{"formula": "trigonal EuF6GaLi", "sg": "No. 149", "xc": "r2SCAN+rVV10", "formation enthalpy [eV atom⁻¹]": -3.4}
{"formula": "WFe2Be", "sg": "Fm-3m", "xc": "PBEsol", "formation enthalpy [eV atom⁻¹]": -0.1}
{"formula": "monoclinic As2F12S4", "sg": "No. 12", "xc": "HSE06", "computed bandgap [eV]": 3.5}
{"formula": "trigonal Br3Cl3ReV", "sg": "No. 143", "xc": "r2SCAN+U", "volume [Å^3/atom]": 28}
{"formula": "orthorhombic Cu2Te2Zr7", "sg": "No. 44", "xc": "r2SCAN", "modulus of rigidity [GPa]": 49, "Young's modulus of elasticity [GPa]": 127}
{"formula": "NaFeO(SO4)", "sg": "C2/c", "xc": "r2SCAN", "volume [Å^3/atom]": 11}
{"formula": "tetragonal AlAuIn3Pt", "sg": "No. 129", "xc": "r2SCAN", "total magnetic moment per atom [μ_B/atom]": 0.0}
{"formula": "Li4Mn2As3", "sg": "Imm2", "xc": "r2SCAN", "volume [Å^3/atom]": 18}
{"formula": "TlIO3", "sg": "R3m", "experiment": "density 6.8 g/cm³ (trigonal)", "xc": "PBE", "D_calc [g/cm^3]": 6.27, "energy relative to competing phases [meV per atom]": -26, "cohesive energy E_c [eV atom⁻¹]": 3.06}
{"formula": "trigonal TaS2 (tantalum(IV) sulfide)", "sg": "No. 164", "experiment": "TaS2 (hexagonal): formation enthalpy -354 kJ/mol (298 K)", "xc": "PBE", "formation enthalpy [eV atom⁻¹]": -1.0}
{"formula": "rhombohedral BiSe3Si", "sg": "No. 148", "xc": "a fit to the RPA's screening (on r2SCAN's bands)", "screening parameter [Å⁻¹]": 1.18}
{"formula": "trigonal I6TiV2", "sg": "No. 164", "xc": "r2SCAN+U+rVV10", "formation enthalpy [eV atom⁻¹]": -0.9}
{"formula": "Ag3F8", "sg": "P21/c", "xc": "r2SCAN", "first-step weight loss due to F2 release [%]": 2.2}
{"formula": "elpasolite F6KRb2Sc", "xc": "r2SCAN+rVV10", "D_calc [g/cm^3]": 3.41, "energy relative to competing phases [meV per atom]": 11, "cohesive energy E_c [eV atom⁻¹]": 4.81}
{"formula": "hexagonal CN2NaW2", "sg": "No. 194", "xc": "PBE", "total magnetic moment per atom [μ_B/atom]": 0.0}
{"formula": "CsTl4Sr2I9", "sg": "Cm", "xc": "r2SCAN+rVV10", "D_calc [g/cm^3]": 5.41, "energy relative to competing phases [meV per atom]": 29, "cohesive energy E_c [eV atom⁻¹]": 3.00}
{"formula": "monoclinic Cl6GaW", "sg": "No. 6", "xc": "r2SCAN+D4", "computed minimum direct band gap [eV]": 1.89}
{"formula": "rhombohedral ordered In0.5Al0.5F3", "sg": "No. 148", "xc": "r2SCAN", "volume [Å^3/atom]": 12}
{"formula": "cubic IrTi2V", "sg": "No. 225", "xc": "PBE", "volume [Å^3/atom]": 15}
{"formula": "CuAlGeSe4", "sg": "I-4", "xc": "r2SCANh", "total magnetic moment per atom [μ_B/atom]": 0.0}
{"formula": "monoclinic CrF6Sr", "sg": "No. 12", "xc": "r2SCAN+U", "formation enthalpy [eV atom⁻¹]": -3.3}
{"formula": "rhombohedral BO4V", "sg": "No. 148", "case": "temperature: 800", "xc": "PET-MAD corrected by r2SCAN, by classical dynamics at 300 K", "linear thermal expansion coefficient at 300 K from molecular dynamics with a DFT-corrected potential [10⁻⁶/K]": -5.0}
{"formula": "trigonal Fe2O2S2Sr", "sg": "No. 164", "xc": "r2SCAN", "D_calc [g/cm^3]": 3.67, "energy relative to competing phases [meV per atom]": 98, "cohesive energy E_c [eV atom⁻¹]": 4.79}
{"formula": "rhombohedral F6VW", "sg": "No. 148", "xc": "r2SCAN", "total magnetic moment per atom [μ_B/atom]": 0.6}
{"formula": "monoclinic AlCdGaTe4", "sg": "No. 7", "xc": "r2SCAN+rVV10", "D_calc [g/cm^3]": 5.31, "energy relative to competing phases [meV per atom]": 7, "cohesive energy E_c [eV atom⁻¹]": 3.08}
{"formula": "tetragonal ClO3ScSr2", "sg": "No. 129", "xc": "r2SCAN", "ion-clamped dielectric constant (r²SCAN)": 3.57}
{"formula": "BaTiF6", "sg": "R-3m", "xc": "HSE06", "volume [Å^3/atom]": 15}
{"formula": "trigonal CoFe4Re", "sg": "No. 143", "xc": "r2SCAN", "D_calc [g/cm^3]": 10.68, "energy relative to competing phases [meV per atom]": 309, "cohesive energy E_c [eV atom⁻¹]": 4.94, "density of states at the Fermi level [per eV per atom]": 0.81}
{"formula": "orthorhombic B2Be2Ti3Zr", "sg": "No. 25", "xc": "r2SCAN", "volume [Å^3/atom]": 12}
{"formula": "orthorhombic ZnTiN2 (zinc titanium nitride)", "sg": "No. 33", "xc": "HSE06", "computed minimum direct band gap [eV]": 3.98}
{"formula": "cubic caesium silver bismuth chloride", "xc": "r2SCAN", "bulk modulus B_0 [GPa]": 28}
{"formula": "Zr2TiO3", "sg": "P-6", "xc": "r2SCAN", "total magnetic moment per atom [μ_B/atom]": 0.0}